## Cu₂Ti₅O₁₂ (P2₁/c, No. 14)
r2SCAN+U results
net spin moment: 0.00 μ_B/atom

## FeNi24Ga4Ge3 (Pm-3m)
DFT (r2SCAN) results
net spin moment: 0.35 μ_B/atom

## TmMgScCS₂ (P3m1, No. 156)
DFT (r2SCAN) results
remark: 4f moments left out
net spin moment: 0.00 μ_B/atom

## LiTlZn2O4 (Pmn21)
r2SCAN+rVV10 results
net spin moment: 0.00 μ_B/atom

## Ti₈C₃N₄ (I4/mmm, No. 139)
DFT (r2SCAN) results
net spin moment: 0.00 μ_B/atom

## Zr4SnB2N2 (P-6m2)
DFT (r2SCAN) results
net spin moment: 0.00 μ_B/atom

## Cu2PdGeO4 (C2/m)
DFT (r2SCAN) results
net spin moment: 0.00 μ_B/atom

## Hf₂ZrO₆ (P4₂/mnm, No. 136)
hybrid DFT (HSE06) results
net spin moment: 0.00 μ_B/atom